Calculated properties

We ran HSE06 on Zr incorporated on the Al sublattice neighboring Hf incorporated on the Al sublattice in wurtzite AlN [P6₃mc, #186] (charge 0, spin 1, about Cs symmetry, nucleus: Al with 4 N at 1.87 to 1.92 Å, 4.67 Å from the atom with the most spin) (remark: the ground state is unsure) and found that its ²⁷Al quadrupolar coupling constant is -4.43 MHz, its quadrupolar asymmetry parameter ηQ is 0.80, its spin density integrated over the atom's Voronoi cell is 0.010 electrons, its atomic s spin population ρs (PAW sphere) is 0.002 electrons, its spin-up minus spin-down p occupation in the atom's PAW sphere is 0.001 electrons and its d-orbital spin population in the atom's PAW sphere is 0.002 electrons. When interstitial H neighboring a missing Al atom in theta-Al₂O₃ (charge 0, spin 1, on the Al site with 4 O at a mean 1.77 Å, about C1 symmetry, nucleus: Al with 6 O at 1.85 to 2.02 Å, 1.9 Å from the atom with the most spin, mean of 2 alike) is calculated with r2SCAN on HSE06 geometries, the ²⁷Al quadrupolar coupling constant is 3.27 MHz and the spin density integrated over the atom's Voronoi cell is -0.006 electrons.